At the HSE06 level, SrIn2As2 in P6_3/mmc shows an energy of formation of -0.7 eV/atom.